First-principles data

Task: estimate the r²SCAN+rVV10 result for SrAgCrTe₃ (No. 11).
Answer: mean Bader atomic volume of silver 20.0 Å³, mean Bader atomic volume of strontium 20.0 Å³, mean Bader atomic volume of chromium 12.9 Å³ and mean Bader atomic volume of tellurium 36.8 Å³

Q: What does DFT (r2SCAN) give for MgSc₂Ta₃N₆ (No. 12)?
A: The Sc 3d electron count per atom (filled states) is 1.6, the band center ε_3d − EF of occupied Sc states is -4.31 eV, the Ta 5d electron count per atom (filled states) is 3.2, the band center ε_5d − EF of occupied Ta states is -4.44 eV, the N 2p electron count per atom (filled states) is 4.3 and the band center ε_2p − EF of occupied N states is -5.28 eV.

Q: What does DFT (r2SCAN) give for Rh₈Pt₂Al (No. 12)?
A: The volume is 14.0 A^3/atom.

Task: estimate the DFT (r2SCAN) result for Ca₃Ga₂N₄ (No. 15).
Answer: valence-band separation Ev1 − Ev2 0.19 eV

Q: What does hybrid DFT (HSE06) give for Fe₈RhS₈ (No. 69)?
A: The calculated minimum direct band gap is 0.66 eV.

Task: estimate the DFT (r2SCAN) result for Y₃SbS₆ (No. 36).
Answer: volume 24.0 A^3/atom

Task: estimate the DFT (r2SCAN) result for Cs₃Cr₂O₈H (No. 15).
Answer: E_f -2.00 eV per atom

Task: estimate the DFT (r2SCAN) result for ZrVCr (No. 74).
Answer: E_f 0.07 eV per atom

Task: estimate the r²SCAN+rVV10 result for CePuH2Br4 (P-6m2).
Answer: nearest-neighbour Ce–H distance 2.30 Å, nearest-neighbour Pu–H distance 2.30 Å, nearest-neighbour Pu–Br distance 3.00 Å and nearest-neighbour Ce–Br distance 3.02 Å

Task: estimate the hybrid DFT (HSE06) result for CuZrF₆·4H₂O (No. 14).
Answer: calculated minimum direct band gap 4.98 eV

Task: estimate the DFT (r2SCAN) result for VIrGe (P-6m2).
Answer: volume-normalised absorption cross-section of a small spherical particle in water over 400–700 nm 10 μm²/μm³ and volume-normalised absorption cross-section of a small spherical particle in water over 700–1350 nm 4.3 μm²/μm³

Q: What does r²SCAN shifted to the HSE06 gap give for Sr₂HoRuO₆ (No. 14)?
A: The refractive index at 589 nm in a direction 11° from the a axis is 2.34, the b-axis refractive index at 589 nm is 2.34 and the 589 nm refractive index for polarization 24° off the c-axis is 2.38.

Task: estimate the DFT (r2SCAN) result for GdBiF₆ (No. 38).
Answer: Bi 6p electron count per atom (filled states) 0.9, band center ε_6p − E_VBM of occupied Bi states -3.92 eV, F 2p electron count per atom (filled states) 5.6 and band center ε_2p − E_VBM of occupied F states -2.38 eV

Q: What does r²SCAN+rVV10 give for SrP15 (P-1)?
A: The volume is 21.2 A^3/atom.

Q: What does DFT (r2SCAN) give for BaSrGa₂Si₂ (No. 164)?
A: The Sr quadrupolar coupling magnitude is 7.37 MHz, the Sr NQR frequency ν_NQR (highest line) is 1.23 MHz, the principal EFG component Vzz at the Ga site is 1.07 ×10²¹ V/m², the ηQ(Ga) is 0.00, the Ga quadrupolar coupling magnitude is 4.43 MHz and the Ga NQR frequency ν_NQR (highest line) is 2.22 MHz.

Q: What does DFT (r2SCAN) give for Mg₂GaAs (No. 8)?
A: The E_f is -0.46 eV per atom.

Task: estimate the DFT (r2SCAN) result for CaYb(CN2)Br2 (Cm).
Answer: r²SCAN bandgap excluding SOC 1.11 eV

Task: estimate the DFT (r2SCAN) result for Ti2Rh3Ir3 (Pm).
Answer: real part of the dielectric constant at a wavelength of 633 nm 12 and ε2 at 633 nm 40

Q: What does r²SCAN+rVV10 give for LiHgOCl (No. 51)?
A: The hull distance is 23 meV per atom, the E_coh is 2.90 eV per atom, the density is 6.02 g/cm³ and the E_form (SOC) is -1.271 eV per atom.

Q: What does r²SCAN+rVV10 give for Ag5Te2Se2 (C2/m)?
A: The Se 4p electron count per atom (filled states) is 4.8 and the band center ε_4p − EF of occupied Se states is -2.85 eV.

Q: What does r²SCAN+U+rVV10 shifted to the HSE06 gap give for Ni(HSeO₃)₂·4H₂O (No. 15)?
A: The long-wavelength refractive index is 1.64, the electronic contribution to the dielectric constant is 2.68, the n at 589 nm is 1.66, the Δn (long-wavelength limit) is 0.082, the Δn at 589 nm is 0.089 and the Abbe number is 46.

Task: estimate the r²SCAN+rVV10 shifted to the HSE06 gap result for NbSBr₃ (No. 15).
Answer: calculated optical absorption onset relative to Eg 0.22 eV, direct optical absorption onset E_onset at 10 μm⁻¹ 3.03 eV, α_dir(589 nm) 2.8 per μm and maximum theoretical PV efficiency for a 0.5-micrometer-thick absorber (direct absorption only) 14.3 %

Task: estimate the DFT (r2SCAN) result for Hf₂CrFe₃ (No. 166).
Answer: average Bader charge of Hf 1.26 e, average Bader charge of Cr -0.19 e and average Bader charge of Fe -0.78 e

Q: What does DFT (r2SCAN) give for Ba₃Ag₃Sn (No. 12)?
A: The N(EF) is 0.50 per eV per atom.

Task: estimate the DFT (r2SCAN) result for La₅Co₂B₆ (No. 166).
Answer: mean ε2 over 800–2500 nm (interband only, no Drude term) 24

Task: estimate the DFT (r2SCAN) result for Mn₃ZnC₂ (No. 194).
Answer: nearest-neighbour Mn–C distance 1.93 Å and nearest-neighbour Mn–Zn distance 2.69 Å

Q: What does DFT (r2SCAN) give for Ca₃In₂Ge₃O₁₂ (No. 230)?
A: The K0 is 130 GPa.

Q: What does r²SCAN+U give for YbNiO₃ (No. 14)?
A: The shear modulus is 85.2 GPa, the Young's modulus is 223 GPa, the Poisson's coefficient ν is 0.31, the density is 8.97 g/cm³, the B is 195 GPa and the elastic anisotropy (universal index) is 0.19.

Q: What does r²SCAN+rVV10 give for Nb3TeI7 (P3m1)?
A: The linear pressure coefficient of Eg is -11.4 meV/GPa, the calculated band gap volume deformation potential is 0.28 eV, the calculated slope of the minimum direct gap vs. ln(V/V0) is 0.28 eV and the B is 24.3 GPa.

Q: What does DFT (r2SCAN) give for MoIr₅ (No. 65)?
A: The CIELAB lightness L* is 87, the a* value is 0.00, the b* is 2 and the chroma (C*ab) is 2.

Task: estimate the hybrid DFT (HSE06) result for CsInSnCl₆ (No. 149).
Answer: calculated energy band gap 3.79 eV

Q: What does r²SCAN+SOC give for CsKNbSe₂S (No. 12)?
A: The energy separation of the spin-split valence bands is 0.00 meV, the linear spin-splitting coefficient for holes is 0.00 eV Å, the conduction band spin-splitting energy is 0.00 meV and the spin-splitting coefficient αCB is 0.00 eV Å.